transition-state theory on r2SCAN+rVV10 run on Si28B6P4O75 model of BPSG with three B and two P for every 14 Si, reaction P=O + H2 → P(H)-OH of one molecule with one P=O bond, at a 1.45 Å bond chosen as representative, where the P under attack has four O neighbors at 1.45, 1.56, 1.56 and 1.58 Å and the O of the double bond is bonded to 1 P (remark: not checked against measurements; the glass is a bond-switching model; no tunnelling or back reaction) finished: log10 of the prefactor in s⁻¹ (including the zero-point term, 25 °C) = 13.4, log10 of the rate constant in s⁻¹ (once the molecule is beside the bond, 400 °C) = -1.2, log10 of the rate per bond in s⁻¹ (in equilibrium with the gas at 1 bar, 400 °C) = -10.0, log10 of the prefactor in s⁻¹ (including the zero-point term, 400 °C) = 12.8, log10 of the rate constant in s⁻¹ (once the molecule is beside the bond, 900 °C) = 4.5, log10 of the rate per bond in s⁻¹ (in equilibrium with the gas at 1 bar, 900 °C) = -2.9